First-principles data

r2SCANh run on YMg5Al9C10 (Cm) (remark: without LO-TO splitting) finished: ω_max(Γ) = 772 cm⁻¹
r2SCAN run on MgSc3Zr2N6 (C2/m) finished: density = 5.13 g cm⁻³, decomposition energy ΔEd (compound minus competing phases) = 6 meV/atom, energy of cohesion = 6.47 eV atom⁻¹, DOS at EF = 0.13 per eV per atom
r2SCAN run on LuMn4CuBe9As10 (Cm), temperature: 300 (remark: without scattering by spins) finished: r2SCAN-BTE orientationally averaged lattice thermal conductivity at room temperature in the isotopically pure limit = 1.77 W/m-K
r2SCAN run on Mo7N8 (P2/m, monoclinic) finished: E_form = -0.53 eV atom⁻¹
a learned potential, harmonic, on a structure that the potential relaxed and DFT didn't run on Pr3HfAs2F7 (P-3c1, trigonal) finished: minimum optical mode frequency at Γ from a machine-learning force field (MLFF, imaginary modes negative) = -19 cm⁻¹, ML-potential frequency of the top Gamma-point phonon excluding the LO shift = 454 cm⁻¹, phonon ω_min over cell-doubling q (ML potential, < 0 if imaginary) = -16 cm⁻¹, most negative phonon frequency (MLIP, 0 if no imaginary modes) = -19 cm⁻¹, upper limit of the phonon spectrum predicted by an ML potential = 464 cm⁻¹
HSE06 run on ZrTeSe2 (P21/m, monoclinic), carriers: both finished: me* (HSE06, lightest direction) = 0.08 m0, HSE06 conduction-band effective mass in the heavy-mass direction = 2.64 m0, electron density-of-states effective mass (HSE06) = 0.89 m0, assured electron density-of-states effective mass (HSE06) = 0.89 m0, electron complexity factor (HSE06) = 7.8, assured electron complexity factor (HSE06) = 7.8
r2SCAN+rVV10 run on Sr9Mg4AgBi9 (Pmc21, orthorhombic) finished: E_form = -0.93 eV atom⁻¹
r2SCAN+rVV10 run on Y2AgInTe4(0001) surface (R3m, rhombohedral) (remark: may be polar) finished: surface energy σ = 0.52 J/m^2
r2SCAN run on V5P9 (Cm) finished: V/N = 13.5 Å3/atom
HSE06 run on CuHg2AlSe4 (I-42m, tetragonal) finished: calculated electronic band gap = 0.90 eV
AMSET without the carriers' screening of phonons (r2SCAN's bands fitted to HSE06's, with spin-orbit coupling) run on RuP4 (C2/c), temperature: 600, bands: hse06, carriers: holes, doping: 19 finished: thermoelectric power from AMSET for 10¹⁹ holes/cm³ at 600 K = 482 uV/K, peak thermoelectric power factor (PF) for holes calculated with AMSET at 600 K = 51.7 μW/(cm K²), (S²σ)_max for hole doping along the highest-PF axis (AMSET, T = 600 K) = 61.1 μW/(cm K²), p-type power factor anisotropy at 600 K (AMSET, best-axis peak over worst-axis value at the same doping) = 1.8, ZT_max (p-type, T = 600 K, κph assumed) = 1.62
r2SCAN+U run on CaCu2O2 (Pnma, orthorhombic) finished: density = 4.83 g cm⁻³, decomposition energy ΔEd (compound minus competing phases) = 20 meV/atom